Crystal	Symmetry	Method	Eg^dir − Eg (DD-r2SCANH) [eV]
monoclinic BaAlBO₄	Cm	DD-r²SCANH with spin-orbit coupling	0.04
orthorhombic In₂TeS₄	Pnna	DD-r²SCANH with spin-orbit coupling	0.00
tetragonal Cu₂MgGeSe₄	I4̄2m	DD-r²SCANH with spin-orbit coupling	0.00
tetragonal CuGa₅Se₈	P4̄2m	DD-r²SCANH with spin-orbit coupling	0.04
3R-tungsten disulfide	R3m	DD-r²SCANH with spin-orbit coupling	0.58
rhombohedral LuGa(BO₃)₂	R3̄	DD-r²SCANH with spin-orbit coupling	0.18
Al2Ge2O7	C2/c	DD-r²SCANH with spin-orbit coupling	0.00
tetragonal ordered GaSb₀.₅P₀.₅	I4̄2d	DD-r²SCANH with spin-orbit coupling	0.03
orthorhombic Ge₄Se₉	Pca2₁	DD-r²SCANH with spin-orbit coupling	0.00
γ-calcium orthogermanate	-	DD-r²SCANH with spin-orbit coupling	0.07
tetragonal ordered MgTe₀.₇₅Se₀.₂₅	I4̄2m	DD-r²SCANH with spin-orbit coupling	0.00
tetragonal KMgSb	P4/nmm	DD-r²SCANH with spin-orbit coupling	0.01